PET-OMat-S (machine-learned potential) predicts that Sr3Ag2Cd2P4 (P-3m1, trigonal) has a C44 of 28.37 GPa, a Poisson's ratio (Voigt–Reuss–Hill average) of 0.252, a polycrystalline longitudinal sound velocity of 4.359 km/s, a transverse elastic wave velocity in the polycrystal of 2.509 km/s and an elastic Debye temperature θD of 287.3 K.
PET-OMat-S (machine-learned potential) gives Ni4PdPt3 (I4/mmm, tetragonal) a C44 of 110.1 GPa, a Poisson's ratio (Voigt–Reuss–Hill average) of 0.325, a polycrystalline longitudinal sound velocity of 4.629 km/s, a transverse elastic wave velocity in the polycrystal of 2.355 km/s and an elastic Debye temperature θD of 331.9 K.